Computed values

| Compound | Method | Result |
|---|---|---|
| trigonal CaMg2N2(0001)/trigonal CaMg2Sb2(0001) interface | r2SCAN+rVV10 with HSE06 band edges | VBO (CaMg2N2 relative to CaMg2Sb2) -0.95 eV; CBO (CaMg2N2 relative to CaMg2Sb2) 1.18 eV |
| tetragonal MgSiAs2(100)/cubic HfO2(111) junction | r2SCAN+rVV10 | ideal work of separation (W_sep) 1.05 J/m^2; d_min (film–substrate) 1.63 Å; interface dipole potential step ΔV 1.12 eV |